Task: estimate the r2SCAN+rVV10 result for Li6SbH2I (No. 225).
Answer: mean atomic volume 15.0 Å3/atom

Task: estimate the r²SCAN result for BaMnCuAsTe (No. 129).
Answer: magnetic moment per atom 0.00 μ_B/atom

Q: What does r²SCAN give for Ca2CuSe3 (No. 156)?
A: The density is 4.39 g/cm³, the energy above the convex hull of competing phases is 27 meV atom⁻¹, the energy of cohesion is 4.20 eV per atom and the electronic density of states at the Fermi level N(E_F) is 0.26 per eV per atom.

Task: estimate the r2SCAN+rVV10 result for LaBiZnO4 (No. 7).
Answer: heat of formation -2.23 eV per atom

Q: What does r²SCAN give for Na4ZnNiO3 (No. 123)?
A: The density is 3.24 g/cm³, the energy of cohesion is 3.14 eV per atom and the electronic density of states at the Fermi level N(E_F) is 0.47 per eV per atom.

Task: estimate the r2SCAN+rVV10 result for ZnSnS (No. 4).
Answer: mean atomic volume 24.2 Å3/atom

Task: estimate the r2SCAN+rVV10 result for the (210) surface of LiCuTe (F-43m).
Answer: surface energy 0.75 J/m²

Q: What does linear response in r2SCAN give for Mn2MoSi (No. 225)?
A: The EPC constant λ calculated with r2SCAN is 0.22.

Task: estimate the r2SCAN+rVV10 result for Sb5B24O2N22Br6F (No. 1).
Answer: magnetic moment per atom 0.00 μ_B/atom

Task: estimate the r2SCAN+rVV10 result for the (100) facet of PbSn3Te4 (No. 221).
Answer: surface energy 0.34 J/m²

Task: estimate the PBEsol result for V4As3 (Cmcm).
Answer: magnetic moment per atom 0.00 μ_B/atom

Q: What does r²SCAN give for K4CdAsP (No. 107)?
A: The heat of formation is -0.41 eV per atom.

Task: estimate the HSE06+D3 result for Y2CoSnO6 (No. 14).
Answer: heat of formation -2.76 eV per atom

Task: estimate the r²SCAN result for the (053) facet of TaRe4C5 (No. 38).
Answer: surface energy 3.45 J/m²

Task: estimate the r²SCAN result for NiPdF4 (No. 14).
Answer: heat of formation -1.81 eV per atom

Task: estimate the r²SCAN result for SrCoSc2S6 (No. 12).
Answer: mean atomic volume 21.4 Å3/atom

Task: estimate the r²SCAN result for Ge2WO5 (No. 71).
Answer: density 4.68 g/cm³, energy above the convex hull of competing phases 267 meV atom⁻¹ and energy of cohesion 5.32 eV per atom

Task: estimate the r2SCAN+U+rVV10 result for MoOBr3 (P42nm).
Answer: rigidity modulus 12 GPa and Young's modulus of elasticity 30 GPa

Task: estimate the r2SCAN+rVV10 result for Co3Bi (No. 63).
Answer: computed electronic band gap 0.00 eV

Q: What does r2SCAN+U give for Lu2CuFeO5 (No. 31)?
A: The heat of formation is -2.75 eV per atom.

Task: estimate the r²SCAN result for TiCoB4 (No. 55).
Answer: mean atomic volume 8.0 Å3/atom

Q: What does r²SCAN give for LaSmSiO5 (No. 2)?
A: The density is 5.89 g/cm³ and the energy above the convex hull of competing phases is 40 meV atom⁻¹.
As measured, LaSmSiO5 (P21/c) has a density of 6.1 g/cm³ (solid solution).

Task: estimate the r²SCAN result for Co7Ni (No. 225).
Answer: mean atomic volume 10.8 Å3/atom

Task: estimate the r²SCAN result for the (110) facet of SiCN2 (No. 31).
Answer: surface energy 0.99 J/m²